First-principles data

Mn replacing Co (MnCo) in costibite (CoSbS) (sublattice concentration 1/8) was studied in r2SCAN (remark: doubtful: it includes the strain energy of another functional's geometry), where its substitution energy equals 0.44 eV.

The (010) facet of Ni2GeSi (P21/m) (film 6.8 angstroms in thickness) was studied in PBE, where its mean distance to the nearest neighbour equals 2.285 Å, its distance between the film's outermost nuclei equals 5.286 Å and its shortest distance between two atoms equals 2.252 Å.

Within PBEsol, a neutral As-on-Zn antisite in RbZn4As3 (P4/mmm) (32-atom cell, from the pure elements) is found to have a formation energy of 1.65 eV.

Within revPBE, the (010) facet of RhPbBi (Ima2) (film 13.4 angstroms in thickness) is found to have a work function of 3.57 eV.

Within PET-OMat-S (machine-learned potential), a neutral vacancy on the N sublattice (VN) in Zr2CN (P4/mmm) (32-atom cell, μi = μi(pure element)) is found to have a formation energy of 3.53 eV.

The (010) facet of Hf2TiCN2 (Imm2) (film 9.0 angstroms in thickness) was studied in r2SCAN (remark: doubtful: it includes the strain energy of another functional's geometry), where its surface energy equals 1.63 J/m2.

The (10-10) facet of TiMoN2 (P-3m1) (film 9.8 angstroms in thickness) was studied in LDA (remark: doubtful: it includes the strain energy of another functional's geometry), where its surface energy equals 2.55 J/m2.

Within r2SCAN, the (010) surface of Hf2TiC3 (Immm) (6.8 Å film) is found to have a work function of 4.02 eV.

The (001) surface of FeB (Cmcm) (10.3 Å film) was studied in PET-OMat-S (machine-learned potential), where its surface energy equals 3.03 J/m2.

Within PBE, the (100) surface of TaZrN (P4/nmm) (6.2 Å film) (remark: doubtful: it includes the strain energy of another functional's geometry) is found to have a surface energy of 2.26 J/m2.

Within PBEsol, Na3AgIn2 (Fd-3m) is found to have a density of states within about 0.4 eV of the Fermi level of 0.343 states/eV per atom.

Sn4S6TeSe (Pm) was studied in PET-OMAD-S (machine-learned potential) (remark: doubtful: it includes the strain energy of another functional's geometry), where its formation energy equals -0.36 eV/atom.